Computed values

We ran B3LYP-D4/C-PCM on intermediate 2 of the Si(OH)F₂-OSiH₃ + HF₂⁻ reaction in water (Si–O scission, cluster model of SiO₂) (2 further explicit waters, etchant at 1 mol/L, associative path; at this point: adduct) and found that its distance between the central Si and the leaving O is 1.738 Å. When gaseous VS2 (name: vanadium disulfide) is calculated with ωB97M-V//ωB97X-D3(BJ) (remark: not checked against measurements), the EA_v is 2.44 eV and the EA (adiabatic) is 2.77 eV. We ran transition-state theory on r2SCAN+rVV10 on the reaction C4H9S* + H2O → BuSH + OH* at a full inhibitor layer of butanethiol (bound by BuSH + OH* → C4H9S* + H2O; 3.3 per nm²) on amorphous HfO₂ with 6.7 OH/nm² (1.19 nm² slab cell, gas phase at 10 Pa) (remark: this method missed its lab check on layers' densities and losses; an upper limit; from a constrained structure, not a true saddle; one patch of a glass that a learned potential made; with estimated vibrations) and found that its activation energy for reaction out of the adsorbed state from the Arrhenius equation at 250 °C is 0.93 eV, its log10 of the first-order pre-exponential factor for reaction of the adsorbed species in s⁻¹ at 250 °C is 14.9, its log10 of the rate constant from the adsorbed state in s⁻¹ at 250 °C is 5.9 and its log10 of the fraction of impinging molecules that react at 250 °C is -4.5. When the gas-phase reaction SnF4(thf) → SnF4 + THF (thf: tetrahydrofuran) is calculated with r2SCAN-D4//PBE0-D3(BJ) (remark: not checked against measurements), the enthalpy of bond dissociation at 298 K is 103.6 kJ/mol. When the reaction Cl* + H* → HCl(g) (recombinative desorption) at the two atoms of one dimer (Si-Cl and Si-H) on otherwise hydrogen-terminated silicon (001)-(2×1) with one antimony atom just below the adsorption site (slab model with a 2.36 nm² lateral cell) is calculated with RPBE//r2SCAN+rVV10 (remark: r2SCAN+rVV10 missed its lab check on barriers), the E_a is 1.93 eV, the activation energy of the reverse reaction starting from the adsorbed products is 0.21 eV and the energetic span δE, max(E_j − E_i) with state j after state i, desorption included is 1.93 eV. When the gas-phase dissociative ionization e⁻ + MoO2Cl(OEt) → MoO2Cl⁺ + OEt + 2 e⁻ is calculated with PBE0-D3(BJ)//ωB97X-D3(BJ) (remark: not checked against measurements; a structure keeps a stray imaginary mode), the thermochemical threshold at 0 K is 13.41 eV. When O-site Cl in c-diindium trioxide (charge state +1) is calculated with hybrid DFT (HSE06), the separation between chlorine and its 4th closest neighboring indium atom is 2.64 Å and the bond-stretching force constant k between Cl and its 4th closest In atom is 2.7 eV/Å². We ran RPBE//rev-vdW-DF2 on an atomic P adlayer on the Ni/Si-terminated NiSi(010) surface (b < a < c) (slab area 1.16 × 10⁻¹⁴ cm² per cell) (remark: not checked against measurements) and found that its average formation energy per adsorbate at a coverage of 0.9 nm⁻², relative to gas-phase PH₃ and H₂ is -1.07 eV, its average formation energy per adsorbate at a coverage of 3.5 nm⁻², relative to gas-phase PH₃ and H₂ is -1.07 eV, its average formation energy per adsorbate at a coverage of 5.2 nm⁻², relative to gas-phase PH₃ and H₂ is -0.85 eV, its average formation energy per adsorbate at a coverage of 6.9 nm⁻², relative to gas-phase PH₃ and H₂ is -0.67 eV, its average formation energy per adsorbate at a coverage of 10.4 nm⁻², relative to gas-phase PH₃ and H₂ is -0.40 eV and its average formation energy per adsorbate at a coverage of 13.9 nm⁻², relative to gas-phase PH₃ and H₂ is -0.25 eV. We ran PBE0-D3(BJ) on gaseous [Hf(NEtMe)4]2 and found that its μ is 0.00 D, its HOMO energy level is -5.26 eV, its calculated HOMO-LUMO separation is 4.98 eV, its zero point energy is 2321.3 kJ/mol, its molar entropy under standard conditions of pressure, 298 K is 1146 J/(mol K) and its harmonic wavenumber of the strongest infrared band is 2963 1/cm. When a Ga atom (bonded to 4 O; 3.60 Å from the defect) at an O vacancy holding one H (charge -1; as H on metal; the missing O was bonded to 3 In and 1 Ga; nearest metals In at 2.0 Å, Ga at 2.1 Å, In at 2.2 Å, In at 2.4 Å and Ga at 3.2 Å) in indium gallium oxide (amorphous, 1 In per 1 Ga) is calculated with DFT (r2SCAN) (remark: not checked against measurements; a learned potential made the glass; it may ionize in a larger cell; metals trap two of the electrons, and in HSE06 such forms are almost never as stable as charge +1; without the cell's charged background, about 0.2 eV higher per unit of positive charge; with the core hole its sign may differ), the Ga 1s binding energy shift in the initial-state approximation, relative to the Ga mean in the pristine film is 0.05 eV and the initial-state Ga 1s core-level binding energy shift relative to the same atom in the defect-free structure is -0.07 eV. We ran DFT (r2SCAN) on the B interstitial in cubic diamond (carbon) (neutral charge state with 1 unpaired electron) and found that its on-site IFC of B (softest axis) is 29.3 eV/Å², its intermediate principal value of the onsite force-constant tensor Φ_ii of the boron atom is 35.9 eV/Å² and its on-site force constant of B along the stiffest direction is 41.8 eV/Å². When an intermediate of the gas-phase silylation RhCl(CO)2 + SiH4 → Rh(SiH3)(CO)2 + HCl (singlet, whose only reacting bonds are the old Rh-Cl and the new Rh-Si, off the path) is calculated with ωB97M-V//ωB97X-D3(BJ) (remark: not checked against measurements), the H − H(separated reactants) at 298 K is -84.4 kJ/mol. When the cleavage of the Si–O bond by aqueous HF₂⁻ in the SiF₃-OSi(OH)₂F cluster model of SiO₂ (3 extra explicit H2O, [etchant] = 1 M, associative pathway) is calculated with ωB97M-V/C-PCM//B3LYP-D4 (remark: this method missed its lab check), the ΔG‡ of TS4 (Si–O bond scission) measured from the separated reactants at 25 °C is -34.0 kJ/mol and the G(product complex) − G(separated reactants) at 25 °C is -49.9 kJ/mol. We ran scalar-relativistic MP2 on a free pair of neutral phosphorus and yttrium atoms (lowest electronic state found, unrestricted calculation) (remark: unlike r2SCAN's) and found that its difference between the numbers of majority- and minority-spin electrons at 1.2 Å is 0.00, its difference between the numbers of majority- and minority-spin electrons at 1.3 Å is 0.00 and its difference between the numbers of majority- and minority-spin electrons at 1.5 Å is 0.00. We ran rev-vdW-DF2//r2SCAN+rVV10 on the reaction [CH2O3S]H* + RuO4 → [CH2O3S]ORuO2(OH)* at a full inhibitor layer of methanesulfonic acid (bound by MeSO3H + NH2* → CH3SO3* + NH3; 3.4 per nm²), less one molecule per cell, on NH₂/NH-terminated amorphous Si₃N₄ (4.3 NH₂/nm², 4.3 NH/nm²) (1.16 nm² of surface per supercell) (remark: not checked against measurements; its edge-sharing tetrahedra may be unusually reactive; one patch of a glass that a learned potential made; the slab has a lower form) and found that its E(adsorbed products) − E(separated reactants) is -0.68 eV. When the N interstitial in 4H-carborundum [No. 186] (4H polytype, charge -1, atom: C with 1 N at 1.43 Å and 3 Si at 1.84 Å, 1.4 Å from the defect) is calculated with PBEsol ΔSCF on r2SCAN geometries (remark: such values missed their lab check), the ΔE_B(C 1s) relative to the same site in the perfect lattice is -0.22 eV and the C 1s binding energy minus its site-averaged value in the defect-free lattice is -0.19 eV.